DFT results

tetragonal Nb2MnFeIr2Al2 in P-4m2 was studied in GGA-PBEsol, where its electronic DOS in a window of about ±0.2 eV centered on the Fermi energy equals 0.272 states/eV per atom, its near-EF spin polarization equals 69.42 % and its maximum local spin moment equals 1.231 Bohr magnetons.
tetragonal NaIn3P2Te2 in P-4m2 was studied in N12 (remark: without LO-TO splitting), where its maximum zone-center phonon frequency (no LO-TO splitting) equals 311 cm⁻¹.
hexagonal GeSe in P63/mmc (pressure: 2 GPa) was studied in HSE06 hybrid DFT, where its electronic DOS in a window of about ±0.2 eV centered on the Fermi energy equals 0.121 states/eV per atom.
Within PET-OMAD-S (machine-learned potential), MgHfZnCd in I4/mmm is found to have a polycrystalline shear modulus in the Voigt-Reuss-Hill approximation of 42.57 GPa, a Hill-averaged Young's modulus of 108.8 GPa, a highest phonon frequency at q = 0 for the cell used in the calculation of 252.2 cm⁻¹, a ΔE vs. Pmmm order of -15.38 meV per atom, a Poisson's ratio (Voigt–Reuss–Hill average) of 0.279 and a polycrystalline longitudinal sound velocity of 4.056 km/s.
monoclinic SrCa5Te6 in C2/m was studied in PET-MAD-S 1.6 (machine-learned potential), where its formation energy per atom equals -1.96 eV per atom.
rhombohedral CoAg in R-3m (under biaxial strain of -0.8% in the (0001) plane) was studied in HSE06 hybrid DFT (remark: doubtful: the run may have ended in a false, metastable or unconverged electronic or spin state), where its electronic DOS in a window of about ±0.2 eV centered on the Fermi energy equals 0.454 states/eV per atom, its near-EF spin polarization equals -52.96 % and its maximum local spin moment equals 2.201 Bohr magnetons.
Within HSE06 hybrid DFT, monoclinic Sr3MoO6 in P21/c (pressure: 8 GPa) is found to have a calculated minimum direct band gap of 3.997 eV.
Fe2Pt2PdNi2 in C2/m (+0.5% uniaxial strain along [001]) was studied in BEEF-vdW, where its electronic DOS in a window of about ±0.2 eV centered on the Fermi energy equals 0.847 states/eV per atom, its near-EF spin polarization equals -60.79 % and its maximum local spin moment equals 2.880 Bohr magnetons.
hexagonal GaBN2 in P-6m2 was studied in DFT-LDA, where its calculated band gap equals 1.11 eV.
Co4PdCu in P-6 was studied in r2SCAN meta-GGA, where its polycrystalline longitudinal sound velocity equals 5.303 km/s, its isotropic aggregate VS equals 2.386 km/s and its θD from the mean sound velocity equals 353.4 K.
Within GGA-PBEsol, K2H4CoSe2O10 in P-1 is found to have a maximum local spin moment of 2.576 Bohr magnetons and a median optical transition energy of 8.146 eV.
Within r²SCAN0, NaCuC2 in P4/mmm is found to have a calculated band gap of 2.94 eV.